Simulation summary

Task: estimate the r2SCAN result for MgHg4STeSe3 (space group Pm).
Answer: energy of mixing from MgHg4SSe4 and MgHg4STe4 in the R3m structure 11.18 meV/atom